PBEsol gives the band of the Si-N stretch of N bonded to two C and Si (mixed with the symmetric N-C stretch of CH3 bonded to N; one mode per cell) at the reacting site after the step SiMe3(NMe2) → SiMe3* + NMe2* on bare (0001) surface of β-Si₃N₄ (lateral cell size 1.5 nm²) (remark: the product may have lower forms) a mean length of the stretching bonds of 1.710 Å.